{"compound": "SiOCH, modeled as methylated amorphous SiO2 with 2.8 Si-CH3 and 1.4 OH per nm²", "system": "(1-ethyl-1,4-cyclohexadiene)(ethylbenzene)ruthenium adsorbed, slab cell with a surface area of 1.45 nm²", "method": "r²SCAN+rVV10", "remark": "not checked against measurements; one patch of a glass that a learned potential made; the slab may have a lower form", "molecular adsorption energy, E(surface + molecule) − E(surface) − E(molecule) [eV]": -0.91}
{"compound": "amorphous Si3N4 with 4.3 NH2 and 4.3 NH per 100 Å² of surface", "system": "HfCl4 adsorbed on a full inhibitor layer of CF3COOH (bound by CF3COOH + NH2* → C2O2F3* + NH3; 3.4 per nm²), slab cell with a surface area of 1.16 nm²", "method": "ωB97M-V//r²SCAN+rVV10", "remark": "not checked against measurements; one patch of a glass that a learned potential made; the slab has a lower form", "molecular adsorption energy, E(surface + molecule) − E(surface) − E(molecule) [eV]": -1.23}